First-principles data

amorphous SiOCN with 11% H (modelled as Si40O40N18C10H14), one N2 molecule, at one cell's lowest site, centred 2.97 Å from the nearest atom of the undisturbed glass, closest contact N to H 2.47 Å / PBE0-D3(BJ) on r2SCAN+rVV10 geometries (remark: not checked against measurements; the glass is a bond-switching model; for the intact gas, which may also react with the glass) / insertion energy (from the gas phase, negative when bound): -0.32 eV
SiCl3N(CH3)2 on Si-terminated Mo3Si(110) / optB88-vdW//rev-vdW-DF2 (remark: the same calculation in rev-vdW-DF2 missed its lab check; an adsorbed state has a lower form, perhaps behind a barrier) / chemisorption or physisorption energy (negative if bound): -0.90 eV / formation energy relative to CH4(g), NH3(g), SiH4(g), HCl(g) and H2(g): -2.12 eV